Simulation summary

With r2SCAN, we obtain for interstitially incorporated C close to where the SiO2 film meets the 4H-SiC(11-20) substrate (6.3 Å into the 4H-SiC from interface 2, bonded to 1 C + 2 Si at charge +2, bonded to 1 C + 3 Si at charge -2) (remark: one site in one model; shallow levels aren't counted) an equilibrium charge state for EF = E_VBM of 4H-SiC of 2 e and a stable charge state at the CBM of 4H-SiC of -2 e.